Crystal	Symmetry	Case	Method	Result
zirconia (ZrO2)	Pca21	Pd_Zr	HSE06	d_min(Pd–O), q = -4 2.05 angstrom; displacement of Pd from the lattice site in charge state -4 1.19 angstrom
α-alumina	R-3c	Pd_Al	DD-RSH-CAM	d_min(Pd–O), q = +1 1.95 angstrom; displacement of Pd from the lattice site in charge state +1 0.09 angstrom; d_min(Pd–O), q = 0 1.96 angstrom; displacement of Pd from the lattice site in charge state 0 0.03 angstrom; d_min(Pd–O), q = -1 2.07 angstrom; displacement of Pd from the lattice site in charge state -1 0.06 angstrom